Calculations on a cobalt atom occupying a gallium lattice site (Co_Ga) in GaN (charge 0, spin 2, about Cs symmetry, nucleus: Ga with 4 N at 1.94 to 1.95 Å, 3.18 Å from the atom with the most spin, mean of 2 alike, the lower in isotropic coupling's size of 2 such) with r2SCAN on HSE06 geometries yield a nuclear quadrupole coupling constant (NQCC) of gallium-69 of 1.58 MHz and a N↑ − N↓ in the atom's Voronoi cell of 0.006 electrons.